{"compound": "(La, Ga) co-substituted perovskite SrTiO3 (4 La on Sr sites and 4 Ga on Ti sites per 8 formula units)", "system": "space group P1, single quasi-random configuration, relaxed stress-free cell", "method": "r2SCAN+rVV10", "remark": "not checked against measurements", "avg. bond distance for Ga [angstrom]": 1.976, "shortest Ga–ligand distance [angstrom]": 1.947, "effective coordination number of Ga": 6, "maximum Ga displacement from the ideal position [angstrom]": 0.02, "maximum O displacement from the ideal position [angstrom]": 0.35}